| Formula | Symmetry | experiment | Functional | Result |
|---|---|---|---|---|
| BiMgO3 | R3 | - | r2SCAN | powder d 9.98 pm/V; largest d with pump and harmonic polarised alike 14.5 pm/V; Miller ratio 0.147 pm/V |
| monoclinic InAl₂Sb₃ | Cc | - | r2SCAN | powder d 91.7 pm/V; largest d with pump and harmonic polarised alike 127 pm/V; Miller ratio 0.084 pm/V |
| orthorhombic BaSrMgSb₂ | Cmc2₁ | - | r2SCAN | powder d 7.93 pm/V; largest d with pump and harmonic polarised alike 12.5 pm/V; Miller ratio 0.018 pm/V |
| triclinic Ba₆Nb₂O₁₁ | P1 | - | r2SCAN | powder d 0.62 pm/V; largest d with pump and harmonic polarised alike 1.15 pm/V; Miller ratio 0.022 pm/V |
| rhombohedral Tl₃AsS₃ | R3m | - | r2SCAN | powder d 26.5 pm/V; largest d with pump and harmonic polarised alike 36.1 pm/V; Miller ratio 0.053 pm/V |
| tetragonal AgAlGeSe₄ | I-4 | - | r2SCAN | powder d 34.6 pm/V; largest d with pump and harmonic polarised alike 47.3 pm/V; Miller ratio 0.152 pm/V |
| CaLaAl3O7 | P21 | - | r2SCAN | powder d 0.33 pm/V; largest d with pump and harmonic polarised alike 0.43 pm/V; Miller ratio 0.034 pm/V |
| α-Bi₂O₂(SeO₃) | Aem2 | - | r2SCAN | powder d 1.25 pm/V; largest d with pump and harmonic polarised alike 2.11 pm/V; Miller ratio 0.023 pm/V |
| tetragonal LaAgTa₂O₇ | I-4m2 | - | r2SCAN | powder d 1.25 pm/V; largest d with pump and harmonic polarised alike 1.71 pm/V; Miller ratio 0.033 pm/V |
| rhombohedral P₂TeS₆ | R3 | - | r2SCAN | powder d 30.2 pm/V; largest d with pump and harmonic polarised alike 41.5 pm/V; Miller ratio 0.096 pm/V |
| BN | F-43m | refractive index = 2.1 (zincblende) | r2SCAN | powder d 2.09 pm/V; largest d with pump and harmonic polarised alike 2.85 pm/V; refractive index 2.111; Miller ratio 0.051 pm/V |
| tetragonal Zr₃Pd₄Sb₄ | I-42m | - | r2SCAN | powder d 95.7 pm/V; largest d with pump and harmonic polarised alike 131 pm/V; Miller ratio 0.023 pm/V |
| monoclinic Sr₃La₄O₉ | Cc | - | r2SCAN | powder d 0.88 pm/V; largest d with pump and harmonic polarised alike 1.97 pm/V; Miller ratio 0.027 pm/V |
| monoclinic InSnF₃ | Cm | - | r2SCAN | powder d 9.80 pm/V; largest d with pump and harmonic polarised alike 16.6 pm/V; Miller ratio 0.270 pm/V |
| monoclinic tantalum(V) oxide | C2/m | - | r²SCAN+rVV10 | powder d 0.00 pm/V; largest d with pump and harmonic polarised alike 0.00 pm/V |
| cubic BaSrCaMoO₆ | F-43m | - | r2SCAN | powder d 0.45 pm/V; largest d with pump and harmonic polarised alike 0.61 pm/V; refractive index 2.09; Miller ratio 0.012 pm/V |
| orthorhombic Zn₂AlO₂N | Cmc2₁ | - | r2SCAN | powder d 2.45 pm/V; largest d with pump and harmonic polarised alike 5.72 pm/V; Miller ratio 0.080 pm/V |
| monoclinic HgCd₂S₃ | Cc | - | r2SCAN | powder d 29.6 pm/V; largest d with pump and harmonic polarised alike 41.3 pm/V; Miller ratio 0.173 pm/V |
| rhombohedral Zr₂Ru₃Sb₂ | R3m | - | r2SCAN | powder d 90.8 pm/V; largest d with pump and harmonic polarised alike 121 pm/V; Miller ratio 0.008 pm/V |
| IrNb3(PO4)6 | R3 | - | r2SCAN | powder d 19.5 pm/V; largest d with pump and harmonic polarised alike 27.5 pm/V; Miller ratio 0.832 pm/V |
| monoclinic CsLiSO₃·2H₂O | Cm | - | r2SCAN | powder d 0.84 pm/V; largest d with pump and harmonic polarised alike 1.43 pm/V; Miller ratio 0.313 pm/V |
| strontium ye'elimite (Sr₄Al₆O₁₂(SO₄)) | I-43m | - | r2SCAN | powder d 0.18 pm/V; largest d with pump and harmonic polarised alike 0.25 pm/V; refractive index 1.565; Miller ratio 0.061 pm/V |
| CaCu2SnS4 | I-42m | - | r2SCAN | powder d 22.8 pm/V; largest d with pump and harmonic polarised alike 31.2 pm/V; Miller ratio 0.101 pm/V |
| ZnMo2O7 | P21 | - | r2SCAN | powder d 1.40 pm/V; largest d with pump and harmonic polarised alike 2.72 pm/V; Miller ratio 0.083 pm/V |